At the DFT (PBEsol) level, CdInGaSe2Te2 in C2 (-1.2% uniaxial strain along [001]) (remark: doubtful) shows a mean high-frequency relative permittivity of 9.118 and a long-wavelength index of refraction (isotropic average) of 3.020.
According to DFT (PBEsol), Pb2SrCs2Se4 in C2/m (-1.5% equibiaxial strain in (001), other strain components zero) (remark: doubtful) has a mean high-frequency relative permittivity of 6.480 and a long-wavelength index of refraction (isotropic average) of 2.546.
According to DFT (PBEsol), TaAgCs2Se4 in Fddd has a mean high-frequency relative permittivity of 4.579 and a long-wavelength index of refraction (isotropic average) of 2.140.
At the DFT (PBEsol) level, CdSrBa2S4 in P2/m shows a mean high-frequency relative permittivity of 5.952 and a long-wavelength index of refraction (isotropic average) of 2.440.
According to DFT (PBEsol), MgBaSbH in P3m1 has a mean high-frequency relative permittivity of 9.536, a long-wavelength index of refraction (isotropic average) of 3.088 and a birefringence (ne − no) of -0.163.
At the DFT (r2SCAN) level, GaCuC4N4 in P-43m shows a mean high-frequency relative permittivity of 2.784, a long-wavelength index of refraction (isotropic average) of 1.669 and a birefringence (ne − no) of 0.000.
At the DFT (r2SCAN) level, HfZr2SiC4 in P3m1 (-1.5% biaxial strain in the (11-20) plane) (remark: doubtful) shows a mean high-frequency relative permittivity of 12.53 and a long-wavelength index of refraction (isotropic average) of 3.539.
According to DFT (PBEsol), Pb3Pt4Ti4Si in Pmm2 (remark: doubtful) has a mean high-frequency relative permittivity of 22.33, a directionally averaged lattice thermal conductivity κL at 300 K of 7.899 W/(m K), a Tr(κL)/3 at 300 K with zero isotopic mass variance of 7.937 W/(m K) and a long-wavelength index of refraction (isotropic average) of 4.726.
According to DFT (r2SCAN), Mg3Zn3S2Te2Se2 in Cm has a mean high-frequency relative permittivity of 5.437 and a long-wavelength index of refraction (isotropic average) of 2.332.
According to r2SCAN+D3(BJ), TcLiRb2O4 in I-4 (remark: doubtful) has a mean high-frequency relative permittivity of 3.939 and a long-wavelength index of refraction (isotropic average) of 1.985.
According to DFT (PBEsol), BeSiSb2 in I-42d (remark: doubtful) has a mean high-frequency relative permittivity of 13.78 and a long-wavelength index of refraction (isotropic average) of 3.712.
At the r2SCAN+D4 level, CuNaC2 in P4/mmm ((110) in-plane biaxial strain of -2%) (remark: doubtful) shows a mean high-frequency relative permittivity of 4.853 and a long-wavelength index of refraction (isotropic average) of 2.203.